Computed values

[Meep, on r2SCAN] Li3Pb in No. 225: extinction ratio of the wire-grid polariser at a wavelength of 193 nm = 4.4 dB, optical transmission through the wire-grid polarizer (WGP) at 193 nm = 23 %